oxygen-deficient layered hexagonal Zn₀.₆₇Mg₀.₃₃O (no buckling allowed) with Li at a cation fraction of 8.33% compensated by vacancies at 4.17% of the oxygen positions (zero external stress, random alloy modelled by one Zn₂₈Mg₁₆Li₄O₄₆ SQS) was studied in HSE06 on r2SCAN+rVV10 geometries (remark: this method missed its lab check), where its computed energy gap (counting any defect levels) equals 2.70 eV. a bilayer of ZrSSe (Se-Zr-S from the bottom) on HfSe2 in AbC BcA stacking (sites lettered from the bottom, anions in capitals, strained to a common lattice) was studied in HSE06 on r2SCAN+rVV10 geometries (remark: not checked against measurements), where its computed energy gap equals 1.04 eV. Within HSE06 on r2SCAN+rVV10 geometries, Al,Mo co-doped antipolar orthorhombic Pbca ZrO₂ with 12.5% Al and 6.25% Mo on the cation sites (zero external stress, random alloy modelled by one Zr₂₆Al₄Mo₂O₆₄ SQS) (remark: not checked against measurements) is found to have a computed energy gap (counting any defect levels) of 3.23 eV. Within DFT (r2SCAN), non-polar orthorhombic (Pbcn) Hf0.5Zr0.5O2 with Sn on 6.25% of the cation sites (clamped to the polar phase's (001) plane at 0% biaxial strain, in its own lowest orientation, one quasi-random Hf15Zr15Sn2O64 cell) (remark: not checked against measurements) is found to have a computed energy gap (counting any defect levels) of 4.55 eV. Within HSE06 on r2SCAN+rVV10 geometries, calcium and tantalum co-doped HfO₂, monoclinic P21/c polymorph, 6.25% and 12.5% of cation sites respectively (zero external stress, random alloy modelled by one Hf₂₆Ta₄Ca₂O₆₄ SQS) (remark: not checked against measurements) is found to have a computed energy gap (counting any defect levels) of 5.21 eV. Within HSE06 on r2SCAN+rVV10 geometries, centrosymmetric orthorhombic (Pbcn) HfO₂ with Ca dopants on 6.25% and W dopants on 6.25% of the metal sites (zero external stress, random alloy modelled by one Hf₂₈Ca₂W₂O₆₄ SQS) (remark: not checked against measurements) is found to have a computed energy gap (counting any defect levels) of 4.34 eV. wurtzite AlN with 4.17% Sr and 4.17% Hf on the cation sublattice (cell relaxed to zero stress, single Al₄₄Sr₂Hf₂N₄₈ SQS, lowest-energy polarization inversion path found with no imposed uniformity, 48 f.u.) was studied in HSE06 on r2SCAN+rVV10 geometries, where its computed energy gap (at the transition state) equals 4.12 eV. a heterobilayer of parallel GaSe-type InS stacked on SnSe₂ in the AbC AbbA configuration (stacking listed bottom to top, anions in uppercase, layers strained to a common in-plane lattice constant) was studied in HSE06 on r2SCAN+rVV10 geometries (remark: not checked against measurements), where its computed energy gap equals 1.49 eV. beryllium and titanium co-doped GaN, hexagonal BN-like polymorph with planarity enforced, 12.5% and 12.5% of cation sites respectively (zero external stress, random alloy modelled by one Ga₃₆Be₆Ti₆N₄₈ SQS) was studied in DFT (LDA) (remark: the same calculation in HSE06 missed its lab check), where its computed energy gap (counting any defect levels) equals 1.27 eV. Within HSE06 on r2SCAN+rVV10 geometries, polar orthorhombic (Pca2_1) HfO₂, La on 6.25% of cation sites, compensating O vacancies on 1.56% of O sites, uncompensated O vacancies on 1.56% of O sites (zero external stress, random alloy modelled by one Hf₃₀La₂O₆₂ SQS) (remark: not checked against measurements) is found to have a computed energy gap (counting any defect levels) of 1.19 eV. Within HSE06 on r2SCAN+rVV10 geometries, Sr₅Zr₄O₁₃ (space group Cmc2₁) is found to have a computed energy gap of 5.36 eV. Within DFT (r2SCAN), layered hexagonal (held flat) ZnO with Al on 4.17% of the cation sites and compensating vacancies on 2.08% of the cation sites (stress-free, one quasi-random Zn45Al2O48 cell) (remark: the same calculation in HSE06 missed its lab check) is found to have a computed energy gap (counting any defect levels) of 1.44 eV. Within HSE06 on r2SCAN+rVV10 geometries, wurtzite Zn0.67Mg0.33O with Al on 12.5% of the cation sites and compensating vacancies on 6.25% of the cation sites (stress-free, one quasi-random Zn23Mg16Al6O48 cell, lowest unconstrained path found for polarization reversal in 48 formula units) is found to have a computed energy gap (at the transition state) of 3.45 eV. Within HSE06 on r2SCAN+rVV10 geometries, scandium and tungsten co-doped Hf₀.₅Zr₀.₅O₂, monoclinic P21/c polymorph, 6.25% and 3.12% of cation sites respectively (zero external stress, random alloy modelled by one Zr₁₅Hf₁₄Sc₂WO₆₄ SQS) (remark: not checked against measurements) is found to have a computed energy gap (counting any defect levels) of 3.85 eV. a bilayer of GaSe-type Ga2SeTe (Se-Ga-Ga-Te from the bottom) in AbbA CaaC stacking (registry given bottom first, anions in caps) was studied in HSE06 on r2SCAN+rVV10 geometries (remark: not checked against measurements), where its computed energy gap equals 1.70 eV. polar orthorhombic (Pca21) HfO2 with La on 6.25% of the cation sites and compensating vacancies on 1.56% of the O sites, with the dopants filling adjacent cation planes in turn, normal to the polar phase's b axis (stress-free, Hf30La2O63 cell, uniform polarization reversal with the polar and spacer layers swapping roles) was studied in HSE06 on r2SCAN+rVV10 geometries (remark: another path to the same state is lower), where its computed energy gap (at the transition state) equals 5.01 eV. Within DFT (LDA), a parallel bilayer of GaS in AbbA BccB stacking (under a vertical pressure of 4 GPa, sites lettered from the bottom, anions in capitals) (remark: not checked against measurements) is found to have a computed energy gap of 1.65 eV. Within HSE06 on r2SCAN+rVV10 geometries, layered hexagonal (held flat) AlN with P on 8.33% of the anion sites (stress-free, Al48P4N44 cell) (remark: this method missed its lab check) is found to have a computed energy gap (counting any defect levels) of 3.86 eV. perovskite-type CaTiO₃ in which 1 Ca are replaced by Bi and 1 Ca by K, per 8 formula units (lowest-energy config. found, stress = 0, s.g. Pmm2) was studied in DD-PBE0 on r2SCAN+rVV10 geometries (remark: not checked against measurements; functionals give different space groups), where its computed energy gap equals 3.71 eV. Within HSE06 on r2SCAN+rVV10 geometries, wurtzite-type AlN containing 4.17 at.% substitutional phosphorus on an anion basis (stress: 0, cell: Al₄₈P₂N₄₆, polarization reversal path: lowest found without constraints, formula units switched: 48) is found to have a computed energy gap (at the transition state) of 4.42 eV. a perovskite cell of 8 CaTiO₃ units with co-substitution of 1 Ti by Zn and 2 Ca by La (energetically preferred among sampled configurations, mechanically free, P1 structure) was studied in DFT (LDA) (remark: not checked against measurements), where its computed energy gap equals 1.59 eV. Mg-doped wurtzite ZnS with Mg on 50% of cation sites (zero external stress, random alloy modelled by one Zn₂₄Mg₂₄S₄₈ SQS) was studied in HSE06 on r2SCAN+rVV10 geometries (remark: this method missed its lab check), where its computed energy gap (counting any defect levels) equals 3.96 eV. Within DFT (LDA), La-doped layered hexagonal Zn₀.₆₇Mg₀.₃₃O with charge-compensating cation vacancies (La on 8.33%, vacancies on 4.17% of cation sites), layers held flat (zero external stress, random alloy modelled by one Zn₂₆Mg₁₆La₄O₄₈ SQS) (remark: the same calculation in HSE06 missed its lab check) is found to have a computed energy gap (counting any defect levels) of 1.47 eV. BaZrO₃ (perovskite, 8 f.u.) with 1 La-for-Ba and 1 Na-for-Ba substitutions (lowest-energy configuration found, relaxed to zero stress, space group P4̄m2) was studied in DFT (LDA) (remark: not checked against measurements), where its computed energy gap equals 3.44 eV. polar orthorhombic (Pca21) ZrO₂ with Y on 6.25% of the cation sites and H on 3.12% of the anion sites (zero pressure, single Zr₃₀Y₂O₆₂H₂ SQS realization, uniform (no nucleation or domain walls) switching through the tetragonal phase) was studied in HSE06 on r2SCAN+rVV10 geometries, where its computed energy gap (at the transition state) equals 5.56 eV. monoclinic (P21/c) HfO2 with Mg on 3.12% of the cation sites, compensating vacancies on 1.56% of the O sites and uncompensated vacancies on 1.56% of the O sites (stress-free, one quasi-random Hf31MgO62 cell) was studied in HSE06 on r2SCAN+rVV10 geometries (remark: not checked against measurements), where its computed energy gap (counting any defect levels) equals 2.87 eV. polar Pca2₁ orthorhombic Hf₀.₅Zr₀.₅O₂ (Hf₁₆Zr₁₆O₆₄ SQS (one configuration), (011) film strained biaxially by 0%, collective polarization reversal with role reversal of polar and spacer layers) was studied in HSE06 on r2SCAN+rVV10 geometries, where its computed energy gap (at the transition state) equals 6.06 eV. Within hybrid DFT (HSE06), monoclinic (P21/c) Hf0.25Zr0.75O2 with La on 12.5% of the cation sites and compensating vacancies on 3.12% of the O sites (stress-free, one quasi-random Zr21Hf7La4O62 cell) (remark: not checked against measurements) is found to have a computed energy gap (counting any defect levels) of 5.20 eV. Hf₀.₅Zr₀.₅O₂ (polar orthorhombic Pca2₁) doped with Ga on 12.5% of the cation sublattice and charge-balanced by vacancies on 3.12% of O sites (ε = -2% (biaxial), (001) film, Hf₁₄Zr₁₄Ga₄O₆₂ SQS supercell, uniform P reversal along the tetragonal-mediated path) was studied in HSE06 on r2SCAN+rVV10 geometries (remark: the tetragonal structure is distorted), where its computed energy gap (at the transition state) equals 4.46 eV. a parallel bilayer of CaI2 in AbC BcA stacking (sites lettered from the bottom, anions in capitals) was studied in HSE06 on r2SCAN+rVV10 geometries (remark: not checked against measurements), where its computed energy gap equals 4.85 eV. Within DFT-PBEsol, tetragonal (P42/nmc) ZrO2 with Sr on 3.12% of the cation sites, compensating vacancies on 1.56% of the O sites and uncompensated vacancies on 3.12% of the O sites (stress-free, one quasi-random Zr31SrO61 cell) (remark: not checked against measurements; the tetragonal cell is distorted, and is tetragonal only on average; the atoms moved further after the cell was relaxed, which leaves some stress) is found to have a computed energy gap (counting any defect levels) of 1.01 eV. rock salt GaN with Ca on 4.17% of the cation sites and Ge on 4.17% of the cation sites (stress-free, one quasi-random Ga44Ca2Ge2N48 cell) was studied in HSE06 on r2SCAN+rVV10 geometries (remark: this method missed its lab check), where its computed energy gap (counting any defect levels) equals 1.66 eV.